First-principles data

- trimethylsilylated α-cristobalite SiO2(101) (2.4 OSiMe3/nm², 2.4 OH/nm²), C atom (in a molecule with no bond to the surface; bonded to H, 2 C and Zr; one of 5 alike) of intact adsorbed ZrCp(NMe2)3, at a coverage of 0.61/nm²: r2SCAN on r2SCAN+rVV10 geometries (remark: one of several forms of this termination) ground-state partial charge on C from Bader analysis -0.10 e, C Bader charge (core-hole state, incl. hole charge) -1.27 e, core-hole-induced increase in the adsorbate's Bader electron count (overestimates CT) 0.04, max–min spread in initial-state C 1s chemical shifts among like atoms 0.08 eV
- zinc-blende GaAs (space group F-43m), Ga on As's site next to Te on As's site, charge -1: DFT (r2SCAN) Bader charge of one Ga atom 4.5 Å from the defect center 0.64 e, average partial charge from Bader analysis of 4 arsenic atoms 5.3 Å away from the defect center -0.67 e, average partial charge from Bader analysis of 2 arsenic atoms 5.4 Å away from the defect center -0.67 e, Bader charge of one As atom 6.0 Å from the defect center -0.67 e
- adsorbed TaCl5 on hydroxylated bixbyite-type In2O3(111), 3.4 bridging OH/nm², molecular adsorption, coverage 0.56 nm⁻²: HSE06-D3//r2SCAN+rVV10 (remark: not checked against measurements; a bond of the surface opens) Ead (negative values indicate attraction to the surface) -3.51 eV
- amorphous In-Ga-Zn oxide (In:Ga:Zn = 1:1:4), O atom (bonded to 1 In, 1 Ga and 1 Zn; 3.22 Å from the defect) at an O vacancy (charge 0; the missing O was bonded to 1 In and 3 Zn; nearest metals Zn at 1.5 Å, Zn at 1.6 Å, Zn at 1.6 Å, In at 2.4 Å and Zn at 3.6 Å): HSE06 on r2SCAN geometries (remark: such values missed their lab check; a learned potential made the glass) C_Q (e²qQ/h) of ¹⁷O 3.70 MHz
- InSb (F-43m) at a substitutional Zn doping level of 9.0×10²⁰ cm⁻³ (In-site dopant fraction x = 6.25%), periodic impurities in the neutral charge state, lattice vectors from r2SCAN+rVV10 before doping: DFT (r2SCAN) (remark: not checked against measurements) spin-orbit-induced change in the band-filling energy Ev − EF of the undoped host at equivalent rigid-band hole doping 0.196 eV
- diamond-cubic Ge, N-vacancy complex (N_Ge–V_Ge), at the measured lattice, charge -1, atom: N with 3 Ge at 1.95 to 1.96 Å, part of the defect: r2SCAN ΔSCF (remark: such values missed their lab check; the ground state's spin is unsure; one k-point can split like atoms by about 0.3 eV) N 1s core-level binding energy shift relative to substitutional N on the Ge site in charge state -1 0.31 eV, N 1s initial-state CLS vs. N_Ge (q = -1) 0.23 eV, final-state component of the N 1s CLS (vs. N_Ge with q = -1) 0.08 eV
- amorphous indium zinc oxide with an atomic In:Zn ratio of 1:3, In atom (neighbours O at 2.09, 2.12, 2.22 and 2.31 Å; H at 1.75 Å; nearest metal In at 3.13 Å; 1.75 Å from the defect) at an O vacancy holding two H (charge +2; as one H on metal and a hydroxyl; the missing O was bonded to 3 In and 1 Zn; nearest metals Zn at 1.7 Å, In at 2.0 Å, In at 2.6 Å, In at 3.0 Å and In at 3.6 Å): HSE06 on r2SCAN geometries (remark: such values missed their lab check, which had only other elements; a learned potential made the glass) ¹¹⁵In quadrupolar coupling constant C_Q -270 MHz, quadrupole asymmetry parameter η 0.79
- Ru(hfac)2(CO)2 adsorbed on Ru(0001) precovered with 5.0 O per nm², 1.59 nm² cell, hfac: hexafluoroacetylacetonate: rev-vdW-DF2 longest intra-adsorbate Ru-O bond length 2.16 Å, maximum C-C bond length within the adsorbate 1.54 Å, longest intra-adsorbate C-F bond length 1.40 Å
- acetylacetone (enol) adsorbed on Si(100)-(2×1), with one Br on each dimer atom, molecular adsorption, coverage 0.85 nm⁻²: r2SCAN+rVV10 energy cost of deforming the surface to its adsorbed geometry 0.00 eV, E_def(adsorbate) 0.01 eV, adsorbate-slab interaction energy, excluding deformation energies -0.47 eV, dispersion component of the adsorption energy from the nonlocal correlation functional -0.28 eV
- acac* + HCOOH* → Hacac* + HCOO* on Cu(111), Hacac: acetylacetone (enol), acac: acetylacetonate: rev-vdW-DF2 (remark: this method missed its lab check; no saddle, as the path falls straight to the products) top of the proposed energy profile, referenced to the individually adsorbed reactants 0.01 eV
- CH2CHCH2-precovered Rh(211) (2.8 CH2CHCH2 per nm²) with adsorbed CH3O, lateral cell area: 1.07 nm²: r2SCAN+rVV10//rev-vdW-DF2 (remark: the same calculation in rev-vdW-DF2 missed its lab check on clean surfaces; the slab's lower magnetic state isn't used) formation energy E_f with respect to gaseous CH4, H2O and H2 0.73 eV, change in adsorbate binding energy from the clean surface (positive = weakened, negative = strengthened) 0.35 eV
- wet OH⁻ etch of the Si-O bond of SiF3-OAl(OH)3⁻ (Al-silicate cluster), 3 extra explicit H2O, [etchant] = 1 M, associative pathway: ωB97M-V/C-PCM//B3LYP-D4 (remark: this method missed its lab check; continuum solvation is poor at so high a charge; includes the metal's uptake of water; the metal may hold too few waters; forms with a further bridge, which can be much lower, were left out) G(INT4, adduct) − G(separated reactants) at 25 °C 7.9 kJ/mol, free-energy difference at 25 °C (fifth intermediate, an adduct, minus separated reactants) -14.7 kJ/mol, TS6 Gibbs energy vs. free reactants (Si-O bond rupture, 25 °C) 4.9 kJ/mol, Gibbs energy ΔG of the post-reactive complex relative to the reactants at infinite separation (25 °C) -31.3 kJ/mol
- HfO2 (space group Pca21), Si on Hf's site next to Ta on Hf's site, charge -2, spin 1/2, about C1 symmetry, nucleus: O with 2 Hf at 2.01 to 2.21 Å and 1 Ta at 2.09 Å, 2.09 Å from the atom with the most spin: DD-PBE0 on HSE06 geometries (remark: the electron may be partly the host's own; the sign means little, as η is near 1) CQ(¹⁷O) 1.79 MHz
- TiN(001)/a-Ta2O5/TiN(001) stack with 5.2 extra O atoms per nm², Ti atom (bonded to 4 O at 1.82 to 2.06 Å and 1 N at 1.95 Å; bonded to the added O; 1.9 Å into the amorphous Ta2O5 from the electrode's outer plane) at interstitial O (1.8 Å into the amorphous Ta2O5 from the electrode's outer plane) in a stack: PBEsol ΔSCF on r2SCAN geometries (remark: atoms' shifts narrowly missed their lab check; one small model of the interface; includes a wider rearrangement of the stack; atoms move off their sites; a final state screened by an electron from the metal, up to 1 eV under the poorly screened one) Ti 2p3/2 CEBE (zero at EF, scale calibrated to one measured line) 456.78 eV, ΔEB(Ti 2p) relative to the electrode-interior average without the defect 1.28 eV, Ti 2p binding energy shift due to initial-state effects, relative to the line averaged over the electrode interior before the defect is introduced 0.78 eV, core-hole relaxation part of the Ti 2p chemical shift with respect to the average line inside the electrode in the pristine structure 0.50 eV
- rutile GeO2 (space group P42/mnm), Al on Ge's site next to N on O's site, charge +1, spin 1/2, about C1 symmetry, nucleus: Ge with 6 O at 1.82 to 2.03 Å, 2.78 Å from the atom with the most spin: DD-PBE0 on HSE06 geometries (remark: this charge is never the stable one) ⁷³Ge NQCC (eQV_zz/h) 22.8 MHz, Voronoi atomic spin population ρ 0.009 electrons
- cubic InP (space group F-43m), Sn_In at the In core of the 90° Shockley partial dislocation, Burgers vector 1/6⟨112⟩, line along ⟨110⟩, glide plane (111), core structure: glide set, with the double-period reconstruction, one defect per 16.7 Å of line: HSE06 on r2SCAN geometries (remark: not checked against measurements) stable q (core site, EF 64% of the way from VBM to CBM) 1 e, thermodynamically stable defect charge state in bulk, EF at 64% of the band gap above the VBM 1 e
- cubic OsSi (space group Pm-3m), self-supporting film (orientation (111), thickness 1.1 nm), thickness 13 atomic layers, two Si-terminated surfaces, T = 300 K, I ∥ [1-21]: PBEsol on rescaled r2SCAN geometries (remark: not checked against measurements) ballistic Landauer conductance per width 8.75 G₀/nm, G_ballistic/A 0.615 ×10¹⁵ S/m², ballistic conductance per area normalized to the bulk value 1.29, conductivity normalised by its bulk value at the same constant τ 0.913
- 2H-MoS2, N–W defect pair (N_S–W_Mo), 2H polytype, at the measured lattice, charge -1, Cs symmetry, local vibrational mode: the 4th highest of 4, mostly of atoms other than the defect's N, in a phonon gap: DFT (r2SCAN) (remark: its lab check passed, but had no case like this) vibrational frequency in the harmonic approximation 248 cm-1
- the reaction CH3C(CH)NC(CH2)NC(CH2)CH2* → CH3C(C)NC(CH2)NC(CH2)CH2* + H* on Al/Cu-terminated η2-CuAl(001) (axes b < c < a): harmonic transition-state theory on RPBE//rev-vdW-DF2 log10(kf/s⁻¹) at 200 °C -4.3, log10(kf/s⁻¹) at 300 °C -1.3, log10(kf/s⁻¹) at 400 °C 0.8, common logarithm of the rate constant of the back reaction in s⁻¹ per site, at 300 °C and unit coverages 3.1
- HF2⁻-induced splitting of the Si–N bond of the water-solvated silicon nitride cluster Si(NH2)3-NH2, plus 2 explicit H2O, etchant conc. 1 M, proceeding associatively on a path other than the lowest found: r2SCAN-D4/SMD//B3LYP-D4 (remark: this method missed its lab check; ωB97M-V's Si-N barriers are far below those from measured etch rates) activation free energy at 25 °C (largest rise from the reactants or any earlier minimum) 40.6 kJ/mol
- short-circuited TiN(111)/Hf0.5Zr0.5O2(001)/TiN(111) capacitor with a polar Pca2_1 film and N-terminated electrodes, abrupt monodomain MFM stack, ordered alloy of 8 cation layers, rs-TiN strained to the ferroelectric's lattice, P with respect to cubic fluorite: RPBE on r2SCAN+rVV10 geometries (remark: the same calculation in r2SCAN+rVV10 missed its lab check; an electrode reconstructed; includes any change in the interface's bonding) n-type SBH difference between polarization states (away from minus toward the electrode) -1.46 eV
- amorphous gallium zinc oxide (Ga:Zn = 1:2 in atomic ratio) with interstitial oxygen, at a site where it rests at charge 0 as a peroxide ion, with O bonded to Ga at 1.97 Å, Zn at 2.29 Å, and O bonded to Zn at 2.05 Å, Ga at 2.11 Å, Zn at 2.21 Å: DFT (r2SCAN) (remark: a learned potential made the glass; not checked against measurements, and a related check on crystals missed; one site in one model) (0/-2) defect level above the top of the valence band 0.72 eV
- amorphous gallium zinc oxide with an atomic Ga:Zn ratio of 5:1, O atom (bonded to 2 Ga and 1 Zn; 3.60 Å from the defect) at an O vacancy holding two H (charge +2; as one H on metal and a hydroxyl; the missing O was bonded to 3 Ga; nearest metals Ga at 1.6 Å, Ga at 2.6 Å, Ga at 3.0 Å, Ga at 3.3 Å and Ga at 3.3 Å): LAK on r2SCAN geometries (remark: such values missed their lab check; a learned potential made the glass; the sign means little, as η is near 1) C_Q (e²qQ/h) of ¹⁷O -4.11 MHz
- Cl2 adsorbed on a free monolayer of WSe2, coverage 0.66 per nm², intact: r2SCAN+rVV10 shortest adsorbate–surface Cl–Se distance 2.83 Å, largest-magnitude change in Cl-Cl bond length on adsorption (signed) 0.063 Å